SiHCl2 adsorbed on Si-terminated PtSi(011) (b < a < c) precovered with 6.3 Cl nm⁻², surface cell area 1.58 nm² by rev-vdW-DF2 => shortest interfacial Si–Pt bond, adsorbate Si to surface Pt 2.41 Å, chlorine–silicon bond length in the adsorbate 2.08 Å, silicon–hydrogen bond length in the adsorbate 1.48 Å